Computed values

rhombohedral Zr<sub>3</sub>La<sub>4</sub>O<sub>12</sub> (space group No. 148), neutral La on the Zr site (LaZr) (site 2 of 2), 38-atom supercell, elemental reference states
functional: MACE-MPA-0 (machine-learned potential)
formation energy: 1.63 eV

tetragonal ordered MgZr<sub>0.5</sub>Ti<sub>0.5</sub> (110) surface (space group No. 99), 4.2 Å thick layer
functional: WC
theoretical energy gap: 0.00 eV